DFT results

compound; symmetry; method; atomic volume [Å^3/atom]
LaPdSn; P63/mmc; DFT (r2SCAN); 25.9
BiGa7P8Se32; I222; optB86b-vdW; 27.9
CaMg2F6; P-31m; DFT (r2SCAN); 12.5
Bi3SbTe6; R-3m; r²SCAN+rVV10; 34.5
CrCoP; Pnma; DFT (r2SCAN); 12.4
ScHf2Sn; Cmcm; DFT (r2SCAN); 23.4
BaNi2Cd; Pmma; DFT (r2SCAN); 21.7
CrTaO4; I41md; r²SCAN+U; 10.9